formula	case	functional	remark	result
amorphous oxide of Ga and Zn in the atomic ratio 1:5	O vacancy holding one H (charge 0; as H on metal; the missing O was bonded to 1 Ga and 2 Zn; nearest metals Zn at 1.8 Å, Zn at 2.1 Å, Zn at 2.7 Å, Ga at 2.7 Å and Zn at 2.8 Å)	HSE06 on r2SCAN geometries	not checked against measurements; a learned potential made the glass; this form is never the stable one in HSE06	standard deviation of the complete electron paramagnetic resonance line shape from hyperfine coupling to indium, gallium and hydrogen nuclei 35.2 mT; rms width of the whole ESR spectrum from In, Ga and H hyperfine coupling with the dominant nucleus omitted 1.1 mT; spin participation number divided by the number of atoms in the cell (N ≈ 150) 0.047
a-In–Ga–Zn–O with cation ratio In:Ga:Zn = 1:2:1	O vacancy with one H 3.4 Å away (charge 0; as H on metal; the missing O was bonded to 1 In, 2 Ga and 1 Zn; the metals nearest to the vacant site are In at 1.8 Å, Zn at 2.0 Å, Ga at 2.5 Å, Ga at 3.2 Å and Ga at 3.3 Å)	HSE06 on r2SCAN geometries	not checked against measurements; a learned potential made the glass; this form is never the stable one in HSE06	standard deviation of the complete electron paramagnetic resonance line shape from hyperfine coupling to indium, gallium and hydrogen nuclei 549.1 mT; rms width of the whole ESR spectrum from In, Ga and H hyperfine coupling with the dominant nucleus omitted 4.8 mT; spin participation number divided by the number of atoms in the cell (N ≈ 170) 0.026
amorphous In-Ga-Zn oxide (In:Ga:Zn = 1:1:2)	O vacancy with one H 2.2 Å away (charge 0; as H on metal; the missing O was bonded to 2 Ga and 1 Zn; the metals nearest to the vacant site are Ga at 1.9 Å, Zn at 2.5 Å, Ga at 2.7 Å, Zn at 3.1 Å and Zn at 3.2 Å)	r2SCAN meta-GGA	not checked against measurements; a learned potential made the glass; this form is never the stable one in HSE06	standard deviation of the complete electron paramagnetic resonance line shape from hyperfine coupling to indium, gallium and hydrogen nuclei 83.1 mT; rms width of the whole ESR spectrum from In, Ga and H hyperfine coupling with the dominant nucleus omitted 5.8 mT; spin participation number divided by the number of atoms in the cell (N ≈ 160) 0.030
a-In–Ga–Zn–O with cation ratio In:Ga:Zn = 1:3:6	O vacancy holding one H (charge 0; as H on metal; the missing O was bonded to 2 Ga and 2 Zn; nearest metals Zn at 2.0 Å, Zn at 2.1 Å, Ga at 2.1 Å, Ga at 2.3 Å and Zn at 3.1 Å)	HSE06 on r2SCAN geometries	not checked against measurements; a learned potential made the glass; this form is never the stable one in HSE06	standard deviation of the complete electron paramagnetic resonance line shape from hyperfine coupling to indium, gallium and hydrogen nuclei 58.5 mT; rms width of the whole ESR spectrum from In, Ga and H hyperfine coupling with the dominant nucleus omitted 10.7 mT; spin participation number divided by the number of atoms in the cell (N ≈ 150) 0.044
amorphous InGaZnO4 (cooled at 3 K/ps)	O vacancy holding one H (charge 0; as H on metal; the missing O was bonded to 1 In and 2 Ga; nearest metals Ga at 1.8 Å, Ga at 2.2 Å, In at 2.4 Å, In at 3.2 Å and In at 3.7 Å)	r2SCAN meta-GGA	not checked against measurements; a learned potential made the glass; it may ionize in a larger cell; this form is never the stable one in HSE06	standard deviation of the complete electron paramagnetic resonance line shape from hyperfine coupling to indium, gallium and hydrogen nuclei 156.1 mT; rms width of the whole ESR spectrum from In, Ga and H hyperfine coupling with the dominant nucleus omitted 30.9 mT; spin participation number divided by the number of atoms in the cell (N ≈ 170) 0.027